Crystal  System  Method  Remark  Result
OH-terminated m-ZrO₂(1̄11) (4.5 bridging OH nm⁻²)  Zr atom (bonded to 3 N and 2 C, and to 2 O of the surface) of intact adsorbed ZrCp(NMe2)3, coverage 0.75 per nm²  r²SCAN ΔSCF on r²SCAN+rVV10 geometries  its lab check passed, but had no case like this; partly dissociated, with a bond stretched by over 18%; a bond of the surface opens; less sure for a transition metal in a compound  Zr 3d5/2 binding energy shift relative to the substrate peak -0.41 eV; initial-state Zr 3d5/2 chemical shift referenced to the substrate signal -0.06 eV; final-state relaxation term in BE(Zr 3d5/2) − BE(substrate Zr 3d5/2) -0.35 eV
bare Cu(100) slab  Zr atom (bonded to 4 Cl, and to 5 Cu of the surface) of intact adsorbed ZrCl4, coverage 0.99 per nm²  RPBE ΔSCF on r²SCAN+rVV10 geometries  not checked against measurements; less sure for a transition metal in a compound  Zr 3d5/2 BE shift from Zr with 4 bonded Cl neighbors in ZrCl₄ vapor (WF of the adsorbate-free surface added) -4.21 eV